We ran PBEsol on rhombohedral InAl₃As₃Sb (R3m) and found that its orientationally averaged effective hole mass (harmonic average) is 0.162 m0, its Hill-averaged shear modulus GH is 32.42 GPa, its isotropic Young's modulus in the Voigt–Reuss–Hill (VRH) scheme is 82.83 GPa, its elastic stiffness coefficient c11 is 110.7 GPa and its elastic stiffness coefficient c12 is 39.63 GPa.